With PBEsol+SOC, we obtain for a neutral S vacancy (next to 3 Hf) in a sheet of Hf₂TiS₄Se₂ (27-atom cell) a net μ_spin per cell of 0.028 Bohr magnetons and a max. atomic spin moment m_s of 0.045 Bohr magnetons.